LAK run on Fe9In2GeC3 in P-3m1 finished: density of states within about 0.4 eV of the Fermi energy = 0.623 states/eV per atom, near-E_F spin polarization = -58.48 %, maximum local spin moment = 2.309 Bohr magnetons
PBE run on LiBe2PbGe in P4/nmm, Si substituting for Ge, 1 in 6 finished: density of states within about 0.4 eV of the Fermi energy = 0.185 states/eV per atom
r2SCAN run on Ti3VSi2C2 in P3m1 finished: density of states within about 0.4 eV of the Fermi energy = 0.455 states/eV per atom
PBEsol run on C15 CaAl2 finished: density of states within about 0.4 eV of the Fermi energy = 0.520 states/eV per atom
PBE+D3(BJ) run on SnPtSe4 in P-3m1, P-for-Se substitution (next to 3 Pt), dopant: P, 25% finished: density of states within about 0.4 eV of the Fermi energy = 0.314 states/eV per atom
r²SCAN+rVV10 run on Co3NiFe4 in Im-3m finished: density of states within about 0.4 eV of the Fermi energy = 0.659 states/eV per atom, near-E_F spin polarization = -61.19 %, maximum local spin moment = 3.086 Bohr magnetons
PBE run on TaSiC2 in R3m finished: density of states within about 0.4 eV of the Fermi energy = 0.336 states/eV per atom
r2SCAN run on MoOSe in P213, In-for-Mo substitution, dopant: In, 25% finished: density of states within about 0.4 eV of the Fermi energy = 0.629 states/eV per atom
PBE run on PtHg4 in Im-3m finished: density of states within about 0.4 eV of the Fermi energy = 0.198 states/eV per atom
r²SCAN+rVV10 run on ordered TaMoS3.5Te0.5 in Cm, As-for-S substitution (site 1 of 7), dopant: As, 14.3% finished: density of states within about 0.4 eV of the Fermi energy = 0.485 states/eV per atom
PBEsol run on Zr3Ag in Pm-3m, neutral O at an interstitial site, 32 atoms/cell finished: density of states within about 0.4 eV of the Fermi energy = 1.124 states/eV per atom
PBE+rVV10L run on Y3FeCu in P63/m finished: density of states within about 0.4 eV of the Fermi energy = 1.083 states/eV per atom, near-E_F spin polarization = -11.31 %, maximum local spin moment = 0.795 Bohr magnetons
PBE run on Co3Pt2Ni3 in Pmmm finished: density of states within about 0.4 eV of the Fermi energy = 1.233 states/eV per atom, near-E_F spin polarization = -60.00 %, maximum local spin moment = 1.808 Bohr magnetons
r2SCAN run on ordered W0.5Mo0.5N in Pmm2, neutral Mo vacancy (site 1 of 2), 32 atoms/cell finished: density of states within about 0.4 eV of the Fermi energy = 0.441 states/eV per atom
r2SCAN run on HfNbCN in R3m, Zr-for-Hf substitution, dopant: Zr, 14.3% finished: density of states within about 0.4 eV of the Fermi energy = 0.310 states/eV per atom
PBE run on Ti2CoNiSi8 in Cmmm, Zr-for-Ti substitution, 1 in every 4 substituted finished: density of states within about 0.4 eV of the Fermi energy = 0.377 states/eV per atom